DFT results

At the DD-PBE0 level, interstitial O in amorphous InGaZnO4 (cooled at 3 K/ps) (at a site where it rests at charge 0 as a peroxide ion, with O bonded to In at 2.19 Å, In at 2.22 Å, Zn at 2.26 Å, and O bonded to Ga at 2.10 Å, Zn at 2.11 Å, Fermi level at the conduction band minimum, against ½O2) (remark: a learned potential made the glass; not checked against measurements, and a related check on crystals missed; a single hole may be bound too weakly; one site in one model) shows a defect formation energy, q = -1 of -0.42 eV. At the DFT (r2SCAN) level, F trapped at a vacancy of Si in IrSi (space group Pnma) (F next to 4 Ir) (remark: not checked against measurements) shows an interstitial F–vacancy binding energy without zero-point correction (positive = attractive) of 2.20 eV and a vacancy trapping energy of interstitial fluorine with zero-point correction (positive when trapping is favorable) of 2.23 eV. At the HSE06 on r2SCAN geometries level, a Ga atom (bonded to 5 O at 1.84 to 2.27 Å) in a-In–Ga–Zn–O with cation ratio In:Ga:Zn = 3:2:1 (defect-free, quenched sample 4) (remark: such values missed their lab check; a learned potential made the glass) shows a ⁷¹Ga quadrupole coupling constant (C_Q) of 17.1 MHz. At the r2SCAN on r2SCAN+rVV10 geometries level, a C atom (bonded to O, and to Ga of the surface) of intact adsorbed CO on clean GaAs(110) surface (coverage 0.74 per nm²) shows a Bader effective charge of carbon in the ground state of 1.06 e.